DFT results

Q: What does BEEF-vdW give for Ir2AuTe4 (Fd-3m, no. 227)?
A: The density of states N(E) averaged over approximately E_F ± 0.4 eV is 0.383 states/eV per atom.

Q: What does HSE06 give for a neutral bismuth-site vacancy in Bi3Se3O (P6_3/m, no. 176) (28 atoms per supercell) (remark: doubtful)?
A: The density of states N(E) averaged over approximately E_F ± 0.4 eV is 0.155 states/eV per atom.

Task: estimate the PBEsol result for a neutral V vacancy in TiV2Sb (P42/mmc) (32-atom cell).
Answer: density of states N(E) averaged over approximately E_F ± 0.4 eV 1.157 states/eV per atom

Task: estimate the r2SCAN result for HfTaNb (Cm, no. 8).
Answer: density of states N(E) averaged over approximately E_F ± 0.4 eV 1.191 states/eV per atom

Task: estimate the r2SCAN result for a neutral palladium-site vacancy (site 1 of 5) in Pd12Ag3Ge (P4/mmm, no. 123) (32 atoms per supercell).
Answer: density of states N(E) averaged over approximately E_F ± 0.4 eV 0.860 states/eV per atom

Task: estimate the r2SCAN+D3(BJ)-ATM result for Zr substituting for Ta in 1T-TaS2 (P-3m1) (11.1% Zr).
Answer: density of states N(E) averaged over approximately E_F ± 0.4 eV 0.441 states/eV per atom

Task: estimate the r2SCAN+rVV10 result for a neutral Mo vacancy in TaTiMo2Al12 (I4/mmm) (32-atom cell).
Answer: density of states N(E) averaged over approximately E_F ± 0.4 eV 0.255 states/eV per atom

Q: What does vdW-DF3-opt1 give for tin replacing indium (next to 4 Ga and 8 In) in In6GaBi (P4/mmm, no. 123) (1 out of 24)?
A: The density of states N(E) averaged over approximately E_F ± 0.4 eV is 0.461 states/eV per atom.

Task: estimate the BLYP result for manganese replacing magnesium in MgSc3S (Pm-3m, no. 221) (1 out of 8) (remark: doubtful).
Answer: density of states N(E) averaged over approximately E_F ± 0.4 eV 0.917 states/eV per atom

Q: What does r2SCAN give for neutral interstitial rhodium in Ba4RhO (P2/m, no. 10) (24 atoms per supercell)?
A: The density of states N(E) averaged over approximately E_F ± 0.4 eV is 0.570 states/eV per atom.

Q: What does HSE06 give for Sc3TiN4 (Cmmm, no. 65)?
A: The density of states N(E) averaged over approximately E_F ± 0.4 eV is 0.155 states/eV per atom.

Q: What does HSE06 give for A15 V3Ir?
A: The density of states N(E) averaged over approximately E_F ± 0.4 eV is 0.408 states/eV per atom.

Task: estimate the r2SCAN+SOC result for niobium replacing copper (site 2 of 2) in famatinite-type Cu3AsSe4 (1 out of 15).
Answer: density of states N(E) averaged over approximately E_F ± 0.4 eV 0.366 states/eV per atom

Q: What does HISS give for a neutral zirconium-site vacancy (site 1 of 2) in Zr2GaN (R3m, no. 160) (28 atoms per supercell)?
A: The density of states N(E) averaged over approximately E_F ± 0.4 eV is 0.296 states/eV per atom.

Q: What does HSE06 give for a neutral calcium-site vacancy in CaCu3O4 (Pm-3n, no. 223) (32 atoms per supercell)?
A: The density of states N(E) averaged over approximately E_F ± 0.4 eV is 0.298 states/eV per atom.

Q: What does PBEsol give for Au substituting for Mg in Mg2Cu3P (P63/mmc) (1 in 12)?
A: The density of states N(E) averaged over approximately E_F ± 0.4 eV is 0.227 states/eV per atom.

Q: What does PBEsol give for ScNbPd6 (P4/mmm, no. 123)?
A: The density of states N(E) averaged over approximately E_F ± 0.4 eV is 0.455 states/eV per atom.

Task: estimate the AM05 result for ScPdAuZn (F-43m, no. 216).
Answer: density of states N(E) averaged over approximately E_F ± 0.4 eV 0.489 states/eV per atom

Q: What does LDA give for neutral antisite silicon on the copper sublattice in TiCuGeSi (P4/nmm, no. 129) (32 atoms per supercell)?
A: The density of states N(E) averaged over approximately E_F ± 0.4 eV is 0.311 states/eV per atom.

Task: estimate the LDA result for Ti2CoNi2Si4 (P-3m1).
Answer: density of states N(E) averaged over approximately E_F ± 0.4 eV 0.480 states/eV per atom

Q: What does HSE06 give for Sn substituting for Ge (4-fold site) in Y2Co4GaGe3 (C222) (1 in 9)?
A: The density of states N(E) averaged over approximately E_F ± 0.4 eV is 0.488 states/eV per atom.

Task: estimate the HSE06 result for V4W3Mn (P4/mmm, no. 123).
Answer: density of states N(E) averaged over approximately E_F ± 0.4 eV 0.538 states/eV per atom

Q: What does r2SCAN give for Hg substituting for Al (8-fold site) in Rh2PdAl3 (P4/mmm) (8.33% Hg)?
A: The density of states N(E) averaged over approximately E_F ± 0.4 eV is 0.356 states/eV per atom.

Task: estimate the HSE06 result for titanium replacing scandium in Mg2Sc3Pd3 (P6_3/mcm, no. 193) (1 out of 12).
Answer: density of states N(E) averaged over approximately E_F ± 0.4 eV 0.600 states/eV per atom

Q: What does HSE06 give for silicon replacing nitrogen (site 2 of 4) in AlB2N2P (P3m1, no. 156) (doped with 25% silicon)?
A: The density of states N(E) averaged over approximately E_F ± 0.4 eV is 0.095 states/eV per atom.

Q: What does r2SCAN give for cadmium replacing lanthanum in T′-lanthanum cuprate (I4/mmm, no. 139) (1 out of 10)?
A: The density of states N(E) averaged over approximately E_F ± 0.4 eV is 0.431 states/eV per atom.

Task: estimate the r2SCAN result for a neutral cobalt-site vacancy (site 1 of 4) in TaNbW2Co8 (P3m1, no. 156) (36 atoms per supercell).
Answer: density of states N(E) averaged over approximately E_F ± 0.4 eV 1.042 states/eV per atom, spin polarization near E_F -28.64 %, total spin moment per cell 39.79 Bohr magnetons and largest local magnetic moment (spin contribution) 1.750 Bohr magnetons

Task: estimate the PBEsol result for W4Ni3 (P1).
Answer: density of states N(E) averaged over approximately E_F ± 0.4 eV 0.907 states/eV per atom

Task: estimate the PBEsol result for niobium replacing titanium in TiVFeCo (F-43m, no. 216) (1 out of 8).
Answer: density of states N(E) averaged over approximately E_F ± 0.4 eV 1.103 states/eV per atom, spin polarization near E_F 37.47 %, total spin moment per cell 14.75 Bohr magnetons and largest local magnetic moment (spin contribution) 1.075 Bohr magnetons

Task: estimate the HSEsol result for a neutral magnesium-site vacancy in MgY2N (P6_3/mmc, no. 194) (32 atoms per supercell).
Answer: density of states N(E) averaged over approximately E_F ± 0.4 eV 0.708 states/eV per atom

Q: What does HISS give for NbMoS2Se2 (C2/m, no. 12)?
A: The density of states N(E) averaged over approximately E_F ± 0.4 eV is 0.309 states/eV per atom.

Task: estimate the r2SCAN result for Au substituting for Al in MnAl12 (Im-3) (4.17% Au).
Answer: density of states N(E) averaged over approximately E_F ± 0.4 eV 0.316 states/eV per atom